Simulation summary

HgZnSSe (R3m, rhombohedral), (0001)-plane biaxial strain: +3% by CHGNet 0.3.0 (machine-learned potential) → energy relative to the unstrained structure 5.171 meV per atom, direction-averaged in-plane stress σip (positive for tension) 1.083 GPa
ordered NaCl0.8Br0.2 (R-3m, rhombohedral), (0001)-plane biaxial strain: -1.2% by PET-MAD-S 1.6+D3(BJ) (machine-learned potential) → energy relative to the unstrained structure 1.021 meV per atom, direction-averaged in-plane stress σip (positive for tension) -0.620 GPa
cubic BaTiO3 (Pm-3m), +4.5% uniaxial strain along [001], other dimensions held by DFT-PBEsol → energy relative to the unstrained structure 21.01 meV per atom, uniaxial stress σ (positive in tension) 11.41 GPa
Ni3O4 (Fd-3m, cubic), (001)-plane biaxial strain: +1% by PET-OMat-S (machine-learned potential) → energy relative to the unstrained structure 0.083 meV per atom, direction-averaged in-plane stress σip (positive for tension) 0.502 GPa
WMo3S5Se3 (Pm, monoclinic), +6.75% [010]/[001] shear strain by PBE+D3(BJ) → energy relative to the unstrained structure 4.903 meV per atom, shear stress τ 1.080 GPa
SnSi5Ge6 (Pmm2, orthorhombic), uniaxially strained by +1.5% along [010], zero transverse strain by DFT (LDA) → energy relative to the unstrained structure 2.434 meV per atom, uniaxial stress σ (positive in tension) 2.373 GPa
Pb7Bi4Se13 (C2/m, monoclinic), ε_[100] = -0.5%, uniaxial by GFN1-xTB (tight binding) → energy relative to the unstrained structure 0.098 meV per atom, uniaxial stress σ (positive in tension) -0.224 GPa
La3YO6 (Pm, monoclinic), ε_biax = -1.5% in the (001) plane, all other strains zero by DFT-r2SCAN → energy relative to the unstrained structure 6.483 meV per atom, direction-averaged in-plane stress σip (positive for tension) -4.193 GPa
Ba2AgSb (Fm-3m, cubic), +2.25% [110]/[001] shear strain by revPBE+D3(BJ) → energy relative to the unstrained structure 1.255 meV per atom, shear stress τ 0.508 GPa
indium arsenate (P3121, trigonal), (0001)-plane biaxial strain: +2.4% by CHGNet 0.3.0+D3(BJ) (machine-learned potential) → energy relative to the unstrained structure 2.491 meV per atom, direction-averaged in-plane stress σip (positive for tension) 0.768 GPa
Ag3Cd (P63/mmc, hexagonal), uniaxially strained by +2% along [11-20], zero transverse strain by PET-OMat-S (machine-learned potential) → energy relative to the unstrained structure 2.357 meV per atom, uniaxial stress σ (positive in tension) 1.913 GPa
MgInAlO4 (Imma, orthorhombic), uniaxially strained by +2% along [001], zero transverse strain by BLYP → energy relative to the unstrained structure 2.918 meV per atom, uniaxial stress σ (positive in tension) 4.007 GPa
smithsonite (ZnCO3) (R-3c), -2.4% uniaxial strain along [0001] by AM05 → energy relative to the unstrained structure 1.825 meV per atom, uniaxial stress σ (positive in tension) -2.614 GPa
NiCu5Al2 (R-3m, rhombohedral), (11-20)-plane biaxial strain: -3% by EAM (force field) → energy relative to the unstrained structure 16.66 meV per atom, direction-averaged in-plane stress σip (positive for tension) -7.186 GPa
Ba3ZrTi2O9 (Cmmm), -3% uniaxial strain along [100] by MACE-MPA-0+D3(BJ) (machine-learned potential) → energy relative to the unstrained structure 10.52 meV per atom, uniaxial stress σ (positive in tension) -8.401 GPa
zinc-blende Si0.5Ge0.5, ε_biax = +1.6% in the (001) plane, all other strains zero by Tersoff (force field) → energy relative to the unstrained structure 6.579 meV per atom, direction-averaged in-plane stress σip (positive for tension) 2.993 GPa
MgZn5O6 (P3m1, trigonal), (0001)-plane biaxial strain: +2% by DFT-PBEsol → energy relative to the unstrained structure 5.931 meV per atom, direction-averaged in-plane stress σip (positive for tension) 4.037 GPa
Cd5S2SeTe2 (R3m), -2% biaxial strain in the (0001) plane by Stillinger-Weber (force field) → energy relative to the unstrained structure 6.856 meV per atom, direction-averaged in-plane stress σip (positive for tension) -1.986 GPa
ordered Si2.5Ge0.5N4 (Pm, monoclinic), ε_[100] = +3%, uniaxial by GFN1-xTB (tight binding) → energy relative to the unstrained structure 6.568 meV per atom, uniaxial stress σ (positive in tension) 6.193 GPa
ordered GeTe0.5Se0.5 (R3m, rhombohedral), (0001)-plane biaxial strain: -2% by CHGNet 0.3.0 (machine-learned potential) → energy relative to the unstrained structure 1.449 meV per atom, direction-averaged in-plane stress σip (positive for tension) -0.390 GPa
Na6S5O (P31m, trigonal), (0001)-plane biaxial strain: -0.5% by BLYP → energy relative to the unstrained structure 0.239 meV per atom, direction-averaged in-plane stress σip (positive for tension) -0.313 GPa
C1b MnPtSn, (111)-plane biaxial strain: +1% by SevenNet-0 (machine-learned potential) → energy relative to the unstrained structure 1.324 meV per atom, direction-averaged in-plane stress σip (positive for tension) 1.063 GPa
BaHfN2 (R3m, rhombohedral), (0001)-plane biaxial strain: +2.4% by DFT-r2SCAN → energy relative to the unstrained structure 12.97 meV per atom, direction-averaged in-plane stress σip (positive for tension) 4.256 GPa
FeNiSi2 (P21, monoclinic), ε_[100] = +2%, uniaxial by SevenNet-0 (machine-learned potential) → energy relative to the unstrained structure 1.666 meV per atom, uniaxial stress σ (positive in tension) 2.391 GPa
MgBrI (P3m1, trigonal), uniaxially strained by +1.6% along [11-20], zero transverse strain by DFT (LDA) → energy relative to the unstrained structure 1.108 meV per atom, uniaxial stress σ (positive in tension) 0.874 GPa
KCu2TaSe4 (Ama2, orthorhombic), (010)-plane biaxial strain: -2% by DFT-r2SCAN → energy relative to the unstrained structure 4.004 meV per atom, direction-averaged in-plane stress σip (positive for tension) -1.212 GPa
GaAl2PAs2 (P3m1), +2.25% biaxial strain in the (0001) plane, other dimensions held by GFN1-xTB (tight binding) → energy relative to the unstrained structure 10.49 meV per atom, direction-averaged in-plane stress σip (positive for tension) 3.096 GPa
VMoN2 (P-6m2, hexagonal), (0001)-plane biaxial strain: +1% by MACE-MPA-0 (machine-learned potential) → energy relative to the unstrained structure 3.259 meV per atom, direction-averaged in-plane stress σip (positive for tension) 5.367 GPa
AlPS4 (P-42c), +3% biaxial strain in the (001) plane, other dimensions held by rev-vdW-DF2 → energy relative to the unstrained structure 9.622 meV per atom, direction-averaged in-plane stress σip (positive for tension) 2.035 GPa
ordered W0.25Mo0.75Se2 (P-6m2, hexagonal), ε_[1-100] = -0.5%, uniaxial by GFN1-xTB (tight binding) → energy relative to the unstrained structure 0.208 meV per atom, uniaxial stress σ (positive in tension) -0.675 GPa
Sn2GeTe3 (P-3m1), +2.4% uniaxial strain along [1-100] by DFT-PBEsol → energy relative to the unstrained structure 1.530 meV per atom, uniaxial stress σ (positive in tension) 0.830 GPa
MoTe2, sheet, +1.2% biaxial strain in its plane by PET-OMat-S (machine-learned potential) → energy relative to the unstrained structure 3.362 meV per atom, average in-plane stress (tensile positive) 1.199 N/m